DFT results

G-phase Ta$_6$Co$_{16}$Ge$_7$ by r²SCAN → density 11.61 g/cm³, energy above competing phases 94 meV/atom, cohesive energy 5.40 eV/atom, states at Fermi level 0.54 per eV per atom
Cu$_2$NiTeO$_6$ (I2$_1$2$_1$2$_1$) by r²SCAN+U → volume 10.9 Å³ per atom